Computed values

* OH-terminated amorphous HfO₂ (6.7 OH nm⁻²), reaction O-H* + Hf(OtBu)4 → O-Hf(OtBu)3* + tBuOH (Hf(OtBu)4 = tetrakis(tert-butoxo)hafnium) at a full inhibitor layer of butanethiol (bound by BuSH + OH* → C4H9S* + H2O; 3.3 per nm²), less one molecule per cell,, 1.19 nm² supercell: optB88-vdW//r2SCAN+rVV10 (remark: not checked against measurements; an unconfirmed saddle; crowded by its periodic images; one patch of a glass that a learned potential made) activation barrier (from the adsorbed state) 0.42 eV
* amorphous InGaZnO4 (cooled at 3 K/ps), In atom (with a share of the trapped electrons; neighbours O at 2.21, 2.23, 2.29, 2.33 and 2.60 Å; nearest metal Ga at 2.60 Å; 1.83 Å from the defect) at an O vacancy holding one H (charge -1; as H on metal; the missing O was bonded to 2 In and 1 Ga; nearest metals Ga at 1.5 Å, In at 1.8 Å, In at 2.3 Å, Zn at 3.1 Å and Zn at 3.2 Å): DFT (r2SCAN) (remark: such values missed their lab check, which had only other elements; a learned potential made the glass; it may ionize in a larger cell; metals trap two of the electrons, and in HSE06 such forms are almost never as stable as charge +1) quadrupole coupling C_Q of ¹¹⁵In -259 MHz, field-gradient asymmetry η 0.71
* monoclinic ZrO2 in P21/c, vacancy of O next to a vacancy of O, in its lowest form at each charge: DD-r2SCAN (remark: its two charges lie on unlike sites or axes; not checked against measurements) transition level above valence band (0/-1) 5.14 eV, pressure coefficient of the transition level's height above the valence band (0/-1) 8 meV/GPa, pressure coefficient of the transition level's depth below the conduction band (0/-1) -6 meV/GPa
* gas-phase ion-pair formation e⁻ + Sb(iPr)Cl2 → Sb(iPr)Cl⁺ + Cl⁻ + e⁻: B2GP-PLYP-D3(BJ)//ωB97X-D3(BJ) (remark: not checked against measurements) thermochemical threshold energy at 0 K 7.62 eV
* aqueous cleavage of the Si-Si bond of SiH3-SiH3 (a cluster model of silicon) by HF2⁻ with NH4⁺, microsolvated by 3 additional H2O, c(preassociated etchant) = 1 mol/L, associative path: r2SCAN-D4/SMD//B3LYP-D4 (remark: this method missed its lab check; the change with temperature is unreliable) log10 of the Eyring rate per bond in s⁻¹ (80 °C, 1 mol/L of preassociated etchant) -3.7
* the gas-phase dissociation n-C5H12⁺ → CH3CH2CHCH2CH3⁺ + H, parent molecule: pentane: ωB97M-V//ωB97X-D3(BJ) (remark: not checked against measurements) dissociation energy at 0 K 1.15 eV
* zircon-type HfSiO₄, silicon-site vacancy (V_{Si}), spin state with total moment 2 μB for defect charge -2 and 1 μB for defect charge -3: DD-r2SCAN + one-dimensional multiphonon theory with HSE06 coupling (remark: one charge is never the lowest (negative U); the spin is unsure; from an extrapolated curve; other routes probably dominate; such values missed their lab check badly, and real capture can be far faster) direct multiphonon capture cross-section at 300 K (hole capture at charge -3) 4.3e-21 cm²
* gaseous YO(OH), name: hydroxooxoyttrium: binary-encounter-Bethe (BEB) theory on Hartree-Fock orbitals with an ωB97M-V threshold (remark: not checked against measurements; Hartree-Fock's electronic state may differ from DFT's) peak total electron-impact ionization cross section 9.05 Å², electron energy at the peak of the ionization cross section 79 eV
* TiZn₁₆ in No. 63: RPBE//rev-vdW-DF2 (remark: not checked against measurements) harmonic enthalpy of formation at 298 K -0.049 eV/atom
* alpha-quartz SiO₂ in No. 154, substitutional nitrogen on the oxygen site neighboring substitutional magnesium on the silicon site (N_{O}–Mg_{Si}), charge -1, spin 1, about C1 symmetry, nucleus: O with 1 Si at 1.56 Å and 1 Mg at 1.86 Å, 2.91 Å from the atom with the most spin: DD-PBE0 on HSE06 geometries isotropic ¹⁷O hyperfine coupling a -3.27 MHz, axial ¹⁷O hyperfine coupling b (A∥ = a + 2b) -1.25 MHz, quadrupole coupling eQVzz/h of ¹⁷O -2.58 MHz, net spin on the atom (in its Voronoi cell) 0.012 electrons
* α-Al₂O₃ in No. 167, substitutional iridium on the aluminum site (Ir_{Al}), spin state with total moment 2 μB for defect charge +2 and 1 μB for defect charge +1: DFT (r2SCAN) (remark: such barriers missed their lab check, and real ones can be far lower) classical capture barrier from the configuration-coordinate curves (hole capture at charge +1) 0.02 eV, Marcus capture barrier (hole capture at charge +1) 0.03 eV
* reaction Ru(CH2CHCHCH2)(PhEt)* + O* → Ru(CH2CHCHCH)(PhEt)* + OH* on Ru(10-11), PhEt: ethylbenzene: RPBE//rev-vdW-DF2 activation barrier from the separately adsorbed reactants 1.57 eV
* a-In-Ga-O (cation ratio In:Ga = 3:1), In atom (bonded to 5 O; 3.77 Å from the defect) at an O vacancy holding two H (charge +2; as one H on metal and a hydroxyl; the missing O was bonded to 2 In and 2 Ga; nearest metals Ga at 2.0 Å, In at 2.2 Å, Ga at 2.2 Å, In at 2.7 Å and Ga at 3.4 Å): DFT (r2SCAN) (remark: not checked against measurements; a learned potential made the glass; without the cell's charged background, about 0.2 eV higher per unit of positive charge; with the core hole its sign may differ) initial-state In 1s binding-energy shift (relative to its element's mean in the defect-free film) -0.03 eV, initial-state In 1s binding-energy shift (relative to the same atom without the defect) 0.07 eV
* the reaction CH2CHNH2* → CHCHNH2* + H* on Al/Ni-terminated NiAl(110): optB88-vdW//rev-vdW-DF2 (remark: not checked against measurements) reaction energy (each species adsorbed separately) 0.07 eV
* OH-terminated amorphous TiO₂ (4.1 OH nm⁻²), reaction O-H* + Ru(tmm)(CO)3 → O-Ru(CO)3(tmm·H)* (Ru(tmm)(CO)3 = tricarbonyl(trimethylenemethane)ruthenium) at a full inhibitor layer of butylphosphonic acid (bound by BuPO3H2 + OH* → PC4H10O3* + H2O; 3.4 per nm²), less one molecule per cell,, supercell area 1.46 nm², p_gas = 10 Pa: transition-state theory on HSE06-D3(BJ)//r2SCAN+rVV10 (remark: not checked against measurements; a higher saddle may lie on the way; a lower path may exist; from a constrained structure, not a true saddle; one patch of a glass that a learned potential made; the reference layer relaxed to a lower form; with estimated vibrations) log10 of the rate constant of the reaction from the adsorbed state in s⁻¹ (250 °C) -16.1
* amorphous InGaZnO_x (In/Ga/Zn molar ratio 10/1/1), O atom (of a hydroxyl; neighbours In at 2.17 Å (which has 5 O), In at 2.20 Å (6 O), In at 2.31 Å (6 O); H at 0.971 Å; 0.97 Å from the defect) at interstitial H (charge -1; as a hydroxyl; nearest metals In at 2.5 Å, In at 2.6 Å, In at 2.8 Å, In at 2.8 Å and Zn at 3.4 Å): HSE06 on r2SCAN geometries (remark: such values missed their lab check; a learned potential made the glass; it may ionize in a larger cell; metals trap two of the electrons, and in HSE06 such forms are almost never as stable as charge +1) quadrupole coupling C_Q of ¹⁷O -6.52 MHz, field-gradient asymmetry η 0.16